First-principles data

[PBE] orthorhombic NiPdSi2 in Pmc21, (0 1 0) surface, 11.7 Å slab: density of states within about 0.2 eV of the Fermi level = 0.457 states/eV per atom
[PBE+D3(BJ)] monoclinic MoTe2 in P21/m, 2D sheet, 1 monolayer: density of states within about 0.2 eV of the Fermi level = 0.259 states/eV per atom
[LDA] orthorhombic PtZrSi2 in Pmn21, (1 0 0) surface, 8.1 Å slab: density of states within about 0.2 eV of the Fermi level = 0.372 states/eV per atom
[PBE] fcc Ru, (3 1 1) surface, 9.2 Å slab: density of states within about 0.2 eV of the Fermi level = 1.406 states/eV per atom
[PBE] tetragonal WGe2 in I4/mmm, (0 0 1) surface, 12.3 Å slab: density of states within about 0.2 eV of the Fermi level = 0.754 states/eV per atom
[PBEsol] PtMg2Si, (10-10) thin film, ≈7-Å-thick layer, indices in the ordered crystal's lattice basis: density of states within about 0.2 eV of the Fermi level = 0.456 states/eV per atom
[PBEsol] CoNiGe2Si2 in R3m: density of states within about 0.2 eV of the Fermi level = 0.204 states/eV per atom
[RPBE] MoC, (10-10) thin film, slab thickness of about 8 Å: density of states within about 0.2 eV of the Fermi level = 0.398 states/eV per atom
[PBEsol] monoclinic ZrHf4C5 in C2/m, (1 1 0) surface, 9.3 Å slab: density of states within about 0.2 eV of the Fermi level = 0.243 states/eV per atom
[PBE] rocksalt ScN in Fm-3m, (1 1 0) surface, 11.2 Å slab (remark: doubtful): density of states within about 0.2 eV of the Fermi level = 0.051 states/eV per atom
[PBEsol] orthorhombic IrHfSi2 in Pmn21: density of states within about 0.2 eV of the Fermi level = 0.404 states/eV per atom
[PBEsol] B2 CdCa in Pm-3m, (1 1 0) surface, 16.0 Å slab (remark: doubtful): density of states within about 0.2 eV of the Fermi level = 0.680 states/eV per atom
[PBEsol] monoclinic Ti2SiGe in C2/m, (0 1 0) surface, 7.3 Å slab: density of states within about 0.2 eV of the Fermi level = 0.756 states/eV per atom
[PBEsol] CuInAl in Fmmm: density of states within about 0.2 eV of the Fermi level = 0.355 states/eV per atom
[PBE] hexagonal YTe in P63/mmc, (11-20) surface, 4.2 Å slab: density of states within about 0.2 eV of the Fermi level = 0.792 states/eV per atom
[vdW-DF2] trigonal NiCo2 in P-3m1, (0001) surface, 12.0 Å slab: density of states within about 0.2 eV of the Fermi level = 1.165 states/eV per atom, spin polarisation near the Fermi level = -74.79 %, largest spin moment on one atom = 1.703 μB